Simulation summary

| Formula | Space group | Theory | Remark | Formation energy [eV/atom] |
|---|---|---|---|---|
| Rh3Zn2Sb | P-3m1 | PET-MAD-S 1.6 (machine-learned potential) | - | -0.48 |
| La2Zr2SiO9 | C2/m | SevenNet-l3i5+D3(BJ) (machine-learned potential) | - | -3.35 |
| HNiTe2 | Pmn21 | HSE06 | doubtful: it includes the strain energy of another functional's geometry | -0.09 |
| Pb3HgS4 | P4/mmm | PET-OMAD-S (machine-learned potential) | - | -0.41 |
| Tl4IrS4 | C2/m | HSE06 | - | -0.22 |
| LuSe5 | Cmcm | HSE06+D3(BJ) | doubtful: it includes the strain energy of another functional's geometry | -0.68 |
| Y2Ag4In3 | P-3m1 | SevenNet-l3i5 (machine-learned potential) | - | -0.32 |
| NbPtCo2 | Amm2 | PET-OMat-S (machine-learned potential) | - | -0.33 |
| As8Te3 | R-3m | r2SCAN+D3(BJ) | - | 0.04 |
| Fe2Pt3Co2 | C2/m | MACE-MPA-0 (machine-learned potential) | - | -0.11 |
| KZn2BO3F2 | R32 | PBEsol | - | -2.18 |
| Ru4Cu3Ag2 | Imm2 | PBEsol | - | 0.38 |